Simulation summary

Si (elemental silicon), complex of substitutional Ge and substitutional Zn (GeSi–ZnSi), charge -1, spin 1/2, about Cs symmetry, nucleus: Zn with 3 Si at 2.35 Å and 1 Ge at 2.55 Å, part of the defect, 2.55 Å from the atom with the most spin by DD-PBE0 on HSE06 geometries (remark: sensitive to the k-mesh) → C<sub>Q</sub>(⁶⁷Zn) 36.1 MHz, Voronoi spin population of the atom 0.111 electrons
clean (111) facet of Cu, reaction Ru(EtCp)2 → Ru(EtCp)* + EtCp* (Ru(EtCp)2 = bis(ethylcyclopentadienyl)ruthenium), lateral cell area: 0.88 nm² by r²SCAN+rVV10 (remark: this method missed its lab check on barriers; from a constrained structure, not a true saddle) → activation barrier from the adsorbed state 0.98 eV, TS energy relative to separated reactants -0.13 eV
SiBrCl<sub>2</sub>(a) → SiBrCl(a) + Cl(a) step on the C49-TiSi<sub>2</sub>(021) slab terminated by Si (bulk cell with a < c < b) by rev-vdW-DF2 (remark: this method missed its lab check; the saddle has no imaginary mode on a rigid slab; the barrier may be too low, as DFT didn't follow the whole path) → E<sub>TS</sub> − E<sub>IS</sub>, with the adsorbed reactant as initial state 0.36 eV
gas-phase reaction BiH2(SH) → BiH + H2S by CCSD(T)//PBE0-D3(BJ) (remark: not checked against measurements; spin-orbit coupling is treated only roughly) → enthalpy change of the reaction at 298 K 46.3 kJ mol⁻¹
GaN (gallium(III) nitride), complex of O at the N position and the Ga vacancy (ON–VGa), charge 0, spin 1, about Cs symmetry, nucleus: N with 3 Ga at 1.87 to 1.88 Å, 3.44 Å from the atom with the most spin by DD-PBE0 on HSE06 geometries (remark: the ground state is unsure) → ¹⁴N Fermi contact hyperfine constant 9.64 MHz, dipolar hyperfine coupling T of ¹⁴N (A∥ = A<sub>iso</sub> + 2T) 3.89 MHz, ¹⁴N NQCC -0.91 MHz, Voronoi spin population of the atom 0.162 electrons
gas-phase DI process e⁻ + SiH<sub>3</sub>(NC<sub>4</sub>H<sub>8</sub>) → 2e⁻ + SiH<sub>3</sub>⁺ + NC<sub>4</sub>H<sub>8</sub>, ligand: pyrrolidino by CCSD(T)//ωB97X-D3(BJ) (remark: not checked against measurements) → reaction threshold energy from thermochemistry at 0 K 11.89 eV
gas-phase dissociative electron attachment e⁻ + InH2(NHMe) → InH(NHMe)⁻ + H by CCSD(T)//ωB97X-D3(BJ) (remark: not checked against measurements) → reaction threshold energy from thermochemistry at 0 K 1.46 eV
gaseous Si(iPr)Cl3, name: trichloro(isopropyl)silane by ωB97M-V//ωB97X-D3(BJ) → electron affinity (adiabatic) 0.25 eV
amorphous In-Ga-Zn-O (In:Ga:Zn = 3:2:1), Ga atom (neighbours O at 1.84, 1.84 and 1.88 Å; H at 1.59 Å; nearest metal Ga at 3.00 Å; 1.59 Å from the defect) at an O vacancy holding two H (charge 0; as two H on metals; the missing O was bonded to 2 In, 1 Ga and 1 Zn; nearest metals Zn at 1.9 Å, Ga at 2.1 Å, In at 2.5 Å, In at 3.1 Å and In at 3.6 Å) by LAK on r²SCAN geometries (remark: such values missed their lab check; a learned potential made the glass) → ⁷¹Ga C_Q 25.4 MHz, electric field gradient asymmetry parameter 0.27
aqueous cleavage of the Si-N bond of Si(NH2)2(OH)-NHSiH3 (a cluster model of silicon nitride) by H2O2 (keeping its O-O bond), 1 M etchant, 3 more waters treated explicitly, associative channel by r²SCAN-D4/SMD//B3LYP-D4 (remark: this method missed its lab check) → free energy of the Si–N bond-breaking transition state TS4 relative to the isolated reactants at 25 °C 24.1 kJ mol⁻¹, free energy of the product complex with respect to the isolated reactants at 25 °C -47.2 kJ mol⁻¹
clean (110)-oriented RuAl surface, C atom (in C6H15NSi; bonded to 3 H and C; one of 4 alike) of reacted SiH3(NiPr2) (split into C6H15NSi (on Al and Ru) and 2 × H (on Ru)), surface concentration Γ = 1.00 nm⁻² by r²SCAN ΔSCF on r²SCAN+rVV10 geometries (remark: its lab check passed, but had no case like this; other products may be lower; the hole is probably overscreened in this small cell; a charge-transfer final state, so the main line may lie higher) → C 1s core-level binding energy (CLBE, Fermi-level reference, aligned to one measured peak) 285.14 eV
monoclinic hafnium dioxide (space group #14), Ba at the Hf position (BaHf), net spin moment: 1 μB for charge +1, 0 μB for charge 0 by HSE06 (remark: such values missed their lab check) → effective phonon energy ħΩ in charge state +1, along the +1/0 configuration coordinate 30 meV, E<sub>rel</sub> (q = 0, from the q = +1 geometry) 1.42 eV, Huang–Rhys S of the final charge state 0 after a vertical transition at the geometry of charge state +1 38, effective phonon energy ħΩ in charge state 0, along the +1/0 configuration coordinate 32 meV, FWHM at 0 K of the luminescence from electron capture by a centre of charge +1 0.60 eV
aqueous [MoO2(C4H4O6)(OH)(H2O)]⁻, distorted octahedral, singlet, ligand bound by 1 alcohol O and 1 carboxyl O, protonated at alcohol O and carboxyl O; ligand, in any protonation state: L-tartrate by ωB97M-V/SMD//B3LYP-D4 with no outer waters → Wiberg bond order from Mo to the ligand's alcohol O 0.67, WBI of the Mo–O bond to the ligand's carboxyl group 0.27, minimum Mo=O Wiberg bond order 1.67, max WBI(Mo–O<sub>oxo</sub>) 1.69, WBI of the Mo–O(hydroxide) bond 0.74, Wiberg index of the molybdenum–water bond 0.16
SiOCH, modeled as methylated amorphous SiO<sub>2</sub> with 2.8 Si-CH<sub>3</sub> and 1.4 OH per nm², reaction O-H* + Si2H6 → O-SiH2(SiH3)* + H2, surface cell area 1.45 nm², p = 10 Pa by transition-state theory on rev-vdW-DF2//r²SCAN+rVV10 (remark: not checked against measurements; one patch of a glass that a learned potential made; the slab may have a lower form) → log10 of the desorption rate constant of the gaseous product in s⁻¹ at 250 °C 12.8
reaction Al(C<sub>2</sub>H<sub>5</sub>)<sub>2</sub>* + ScBr<sub>3</sub>* → Al(C<sub>2</sub>H<sub>5</sub>)<sub>2</sub>Br* + ScBr<sub>2</sub>* on the Al/Sc-terminated Al<sub>3</sub>Sc(111) surface by RPBE//rev-vdW-DF2 (remark: this method puts whole depositions too far uphill) → reaction energy for separately adsorbed reactants and products 0.84 eV
Si<sub>0.5</sub>Ge<sub>0.5</sub>(100)(2×1) with two Cl per dimer (one on each atom), etch step (*Ge)(*Si)GeCl2 + Cl2(g) → (*Si)GeCl3 + *GeCl (Cl2 breaking the Ge-Ge back bond; once the site has reacted with 1 Cl2), at the Ge that starts bonded to Cl at 2.18, Cl at 2.27, Si at 2.44 and Ge at 2.52 Å, whose 2.52 Å bond breaks, 1.22 nm² cell by RPBE//r²SCAN+rVV10 (remark: not checked against measurements; includes the strain of a crowded layer; one random arrangement of the alloy) → binding energy of the reactant to the surface (negative if bound) 0.48 eV, energy of reaction (infinitely separated reactants to product) -0.56 eV
the gas-phase dissociation EtCpH → EtCp + H, parent molecule: 1-ethylcyclopentadiene by CCSD(T)//ωB97X-D3(BJ) (remark: not checked against measurements) → 0 K bond dissociation energy 3.46 eV
isolated W⁰–Bi⁰ atom pair, for the lowest-energy unrestricted determinant found by scalar-relativistic r²SCAN (remark: spin-contaminated, so the true ground state's may differ) → N<sub>α</sub> − N<sub>β</sub> at R = 0.45 Å 1, N<sub>α</sub> − N<sub>β</sub> at R = 2.2 Å 3, N<sub>α</sub> − N<sub>β</sub> at R = 2.4 Å 3
CH<sub>3</sub>CCCCH<sub>3</sub> adsorbate on Mo(110) by optB88-vdW//rev-vdW-DF2 (remark: the same calculation in rev-vdW-DF2 missed its lab check) → formation energy relative to CH<sub>4</sub>(g) and H<sub>2</sub>(g) 3.04 eV
SrTiO<sub>3</sub> perovskite, film orientation: (001), biaxial strain: -2%, SG: I4cm, axes: pseudocubic, a ≤ b by LDA (remark: the same calculation in r2SCAN+rVV10 missed its lab check; the cell is polar, so this may be a frozen ferroelectric's response; r2SCAN+rVV10 missed a lab check of how strain shifts anatase's soft mode; omits the quantum motion that keeps real SrTiO3 non-polar) → polar soft-mode frequency ω<sub>SM</sub> along a 151 cm-1, frequency of the soft mode polarized along b 151 cm-1, soft-mode frequency along the c axis 149 cm-1, Δε<sub>soft</sub>/ε<sub>ion</sub> along a 0.30, soft-mode fraction of the ionic dielectric constant along b 0.30, soft-mode fraction of the ionic dielectric constant along c 0.75
m-zirconium oxide, complex of a F interstitial defect and a H interstitial defect (F<sub>i</sub>–H<sub>i</sub>), charge +1, spin 1/2, about C1 symmetry, nucleus: Zr with 7 O at 2.07 to 2.24 Å, 2.19 Å from the atom with the most spin by PBEsol on HSE06 geometries → e²qQ/h (⁹¹Zr) -33.8 MHz, Voronoi spin population of the atom -0.013 electrons
hydroxylated (0001) surface of α-Al<sub>2</sub>O<sub>3</sub> with a bridging OH density of 15.3 nm⁻², reaction O-H* + Si(nPr)Cl3 → O-Si(nPr)Cl2* + HCl (first ligand exchange), 1.37 nm² slab cell by RPBE//r²SCAN+rVV10 (remark: not checked against measurements) → binding energy before reaction (negative if bound) 0.33 eV, energy of reaction between isolated reactants and isolated products 0.96 eV, ΔE<sub>rxn</sub> from the separated reactants to the separated products, at the most favourable site found 0.79 eV, ΔE<sub>rxn</sub> from the separated reactants to the adsorbed products, prior to desorption 1.00 eV, E<sub>des</sub> (product) -0.03 eV
the aqueous conversion of [In(NO3)(OH)(H2O)4]⁺ (octahedral, singlet, ligand bound by 1 O) to [In(NO3)(OH)(H2O)3]⁺ (octahedral, singlet, ligand bound by 2 O), balanced by liquid water; ligand, in any protonation state: nitrate by ωB97M-V/SMD//B3LYP-D4 with no outer waters (remark: not checked against measurements) → change in standard Gibbs free energy at 25 °C 6.2 kJ mol⁻¹
Si2H6 adsorbed on bare Ti(0001), coverage 0.84 per nm², reacted: split into Si2H2 (on Ti) and 4 × H (on Ti), 4 Si-H bonds opened by r²SCAN+rVV10 (remark: the slab's magnetism is unchecked; the slab's magnetism is probably much exaggerated) → work function change upon adsorption 0.35 eV, absolute Hirshfeld spin moment of the adsorbate 0.22 μB
cubic indium sesquioxide, Sc at the In position (ScIn), In site with C2 symmetry, neutral charge state by PBEsol (partly with r²SCAN force constants) + T-matrix and Boltzmann transport (remark: the same calculation in r2SCAN missed its lab check) → 300 K lattice thermal conductivity at a defect density of 1E17 cm-3 12.8 W/(m·K), lattice thermal conductivity at 300 K for a defect concentration of 1 × 10¹⁸ cm⁻³ 12.8 W/(m·K), κ<sub>L</sub> at 300 K with 1 × 10¹⁹ defects/cm³ 12.8 W/(m·K), κ<sub>ph</sub> (T = 300 K, N<sub>def</sub> = 1 × 10²⁰ cm⁻³) 12.4 W/(m·K), 300 K lattice thermal conductivity at a defect density of 1E21 cm-3 10.3 W/(m·K)
amorphous-phase Ga<sub>2</sub>O<sub>3</sub>, Ga atom (neighbours O at 1.79, 1.84, 1.87 and 1.87 Å; nearest metal Ga at 2.75 Å; 2.57 Å from the defect) at interstitial H (charge 0; as unbonded H; nearest metals Ga at 2.6 Å, Ga at 2.9 Å, Ga at 2.9 Å, Ga at 2.9 Å and Ga at 3.0 Å) by r2SCAN (remark: a learned potential made the glass; the structure isn't a minimum in HSE06; this form is never the stable one in HSE06) → N<sub>s</sub>↑ − N<sub>s</sub>↓ in the atom's PAW sphere -0.002 electrons, p component of the local spin magnetization in the PAW sphere -0.003 electrons, d-projected spin population within the atomic PAW sphere 0.002 electrons
gas-phase dissociative electron attachment e⁻ + HfCl3(SMe) → HfCl3 + SMe⁻ by r²SCAN-D4//ωB97X-D3(BJ) (remark: not checked against measurements) → reaction threshold energy from thermochemistry at 0 K 2.11 eV
SiI<sub>3</sub>N(CH<sub>3</sub>)<sub>2</sub>(ads) on TaSi<sub>2</sub>(10-12) with Si termination by detailed balance with unit sticking on optB88-vdW//rev-vdW-DF2 (remark: the same calculation in rev-vdW-DF2 missed its lab check on binding energies) → desorption rate constant at 200 °C, log10(k/s⁻¹) 8.8, desorption rate constant at 300 °C, log10(k/s⁻¹) 10.5, desorption rate constant at 400 °C, log10(k/s⁻¹) 11.6
AlN (wurtzite), (0001) film, 0% biaxial strain, lowest-barrier unconstrained switching path found, 48 f.u. by r2SCAN (remark: not checked against measurements) → activation barrier for ferroelectric switching 92.2 meV per formula unit
amorphous Ta<sub>2</sub>O<sub>5</sub> with 4.7×10¹⁴ OH/cm², reaction O-H* + Hf(MeCp)2Me(OMe) → O-Hf(MeCp)2(OMe)* + CH4 (Hf(MeCp)2Me(OMe) = methoxo(methyl)bis(methylcyclopentadienyl)hafnium), lateral cell area: 1.27 nm² by HSE06-D3(BJ)//r²SCAN+rVV10 (remark: r2SCAN+rVV10 missed its lab check on barriers; one patch of a glass that a learned potential made; the adsorbed molecule has a nearly broken bond; the slab has a lower form) → activation barrier from the adsorbed state 0.69 eV
(0001) surface of ruthenium with all fcc hollow sites occupied by hydrogen atoms, reaction SiMe3(NMe2) → SiMe3* + NMe2* (SiMe3(NMe2) = (dimethylamino)trimethylsilane), lateral cell area: 1.01 nm² by rev-vdW-DF2//r²SCAN+rVV10 (remark: r2SCAN+rVV10 missed its lab check on barriers) → activation barrier from the adsorbed state 2.31 eV, TS energy relative to separated reactants 1.70 eV
the reaction Rh(CH2CHCH2)3* → Rh(CH2CHCH2)2* + CH2CHCH2* on Rh(111) precovered with 12.7 H per nm², 1.57 nm² cell by harmonic transition-state theory on rev-vdW-DF2 (remark: this method missed its lab check on clean surfaces' barriers; any barrier to entering the layer is left out; DFT didn't follow the whole path; may be too fast, as any rise to the separated fragments isn't counted) → decadic logarithm of the reactive sticking coefficient at 300 °C in the absence of blocking by the layer 0.0